First-principles data

compound & case & method & remark & work function [eV] \\
\hline
ordered Zr$_{0.5}$Ti$_{0.5}$SnTe$_4$ & two-dimensional (2D) nanosheet & DFT (PBEsol) & - & 5.06 \\
WVS₂Se₂ & two-dimensional crystal & DFT (PBEsol) & doubtful & 5.36 \\
VWS₄ & two-dimensional crystal, +0.8% biaxial strain in its plane & DFT (PBEsol) & - & 5.93 \\
VWMoS$_6$ & two-dimensional (2D) nanosheet, at the lattice parameters of NbWMoS$_6$ & DFT-LDA & - & 6.08 \\
HfWS$_2$Se$_2$ & two-dimensional (2D) nanosheet & MS2 & doubtful & 5.71 \\
HfVSe$_2$Te$_2$ & two-dimensional (2D) nanosheet, uniaxially strained by +2% along a shortest lattice vector & HSE06 hybrid DFT & doubtful: this k-mesh is coarse for a metal & 5.82 \\
thallium phosphide (TlP) & two-dimensional (2D) nanosheet & r2SCAN meta-GGA & - & 5.51 \\
ZrMoSe4 & sheet & DFT (PBE) & - & 5.20 \\